layer of atomic O on the Ru(0001) surface, 5.2 O atoms/nm² by rev-vdW-DF2 (remark: this method missed its lab check on pure metals) → mean adsorption energy per O atom (O taken from gaseous H2O minus H2, negative if exothermic) -0.44 eV
wurtzite GaN with Sc on 16.7% of the cation sites, (0001) film at +2% biaxial strain, one quasi-random Ga40Sc8N48 cell, uniform polarization reversal through the layered hexagonal structure by PBEsol (remark: not checked against measurements) → switching barrier 325.6 meV per formula unit, energy of the reversed state relative to the start, with the dopants left in place 0.1 meV per formula unit
gaseous Sb(vinyl), name: vinylantimony by ωB97X-D3(BJ) → Hirshfeld charge on the Sb atom 0.13 e, Hirshfeld charge on the vinyl ligand -0.12 e, Hirshfeld spin population on the Sb atom 1.81, Hirshfeld spin population on the vinyl ligand 0.19
gas-phase dissociative ionization e⁻ + Ta(NMe2)5 → Ta(NMe2)4⁺ + NMe2 + 2 e⁻ by ωB97M-V//ωB97X-D3(BJ) (remark: not checked against measurements) → thermochemical threshold energy at 0 K 7.25 eV
cyclic CCCH2CHCCHCHCH2 adsorbed on the Rh(211) surface by rev-vdW-DF2 → net Bader charge on the adsorbate -0.62 e, work function change on adsorption (one adsorbate per 1.07 nm²) -0.66 eV, highest harmonic wavenumber of the adsorbate 2976 cm-1
aluminum diboride (space group P6/mmm), averaged over orientations, single crystal with fully diffuse surfaces by RPBE + a Boltzmann size-effect model (remark: not checked against measurements; its bulk resistivity comes from a calculation that missed its lab check) → square-wire resistivity at 295 K (5 nm wide) 22.9 μΩ cm, square-wire resistivity at 295 K (10 nm wide) 13.5 μΩ cm, square-wire resistivity at 295 K (20 nm wide) 8.65 μΩ cm, square-wire resistivity at 295 K (50 nm wide) 5.70 μΩ cm
aluminum nitride, O interstitial (O_i), charge +1, 1 unpaired electron, no free-carrier scattering, 1e20 defects/cm³, 300 K, relaxation-time approximation by r²SCAN + T-matrix and Boltzmann transport (remark: this method missed its lab check on dopants that give free carriers; the defect's scattering is probably a little low; leaves out scattering by the defect's spin or reorientation) → phonon frequency (below which 50% of the heat is carried) 3.4 THz, phonon mean free path (below which 50% of the heat is carried) 600 nm
vacuum-separated HfO2 (001) slab containing 3 cation planes and constructed from the non-centrosymmetric orthorhombic structure (space group Pca2_1), polar axis c, with 2 H2O taken up on each face and 1 × (H⁺ taken off on the positive face and H⁺ added on the negative face) per 26 Å² cell by r²SCAN+rVV10 (remark: not checked against measurements) → mean cation Bader charge in cation layer 1 (counted from the polarization's positive face) 2.66 e, mean cation Bader charge in cation layer 2 (counted from the polarization's positive face) 2.66 e, mean cation Bader charge in cation layer 3 (counted from the polarization's positive face) 2.67 e
low-density amorphous structure of InGaZnO4 at 5.24 grams per cubic centimetre, Ga atom (neighbours O at 1.80, 1.86 and 1.88 Å; H at 1.64 Å; nearest metal Zn at 2.98 Å; 1.64 Å from the defect) at an O vacancy holding two H (charge 0; as two H on metals; the missing O was bonded to 2 Ga and 1 Zn; nearest metals Ga at 1.7 Å, Ga at 1.9 Å, Zn at 3.4 Å, In at 3.9 Å and Ga at 4.1 Å) by r2SCAN (remark: such values missed their lab check; a learned potential made the glass) → quadrupole coupling C_Q of ⁷¹Ga 13.6 MHz, field-gradient asymmetry η 0.86
the gas-phase dissociation SiFClBrI⁺ → SiFBrI⁺ + Cl by ωB97M-V//ωB97X-D3(BJ) (remark: not checked against measurements) → dissociation energy at 0 K 2.40 eV
adsorbed cyclic CH2CH2CH2CHCH on the IrAl(110) surface exposing both Al and Ir by r²SCAN+rVV10//rev-vdW-DF2 (remark: the same calculation in rev-vdW-DF2 missed its lab check on binding energies) → harmonic free energy of adsorption at 10 Pa (200 °C) -0.29 eV, harmonic free energy of adsorption at 10 Pa (300 °C) -0.01 eV, harmonic free energy of adsorption at 10 Pa (400 °C) 0.26 eV
outward migration of carbon at Pd(111), 1.7 C atoms/nm², from its most stable site up to 2.15 Å deep to that on the surface by BEEF-vdW on rescaled rev-vdW-DF2 geometries → overall barrier (without zero-point energy) 0.85 eV